Within r2SCAN+rVV10, Cl2KTl [P4/mmm] is found to have a formation energy of -1.73 eV atom⁻¹. CsCr2OS2 [P4/mmm] was studied in r2SCAN, where its formation energy equals -1.48 eV atom⁻¹. AuF4Fe [Pmna] was studied in r2SCAN+U, where its formation energy equals -1.93 eV atom⁻¹. BaC2 [Pa-3] was studied in PBE, where its formation energy equals 0.07 eV atom⁻¹. Measurements on BaC2 (I4/mmm) find a formation enthalpy of -74.9 kJ/mol (298.15 K).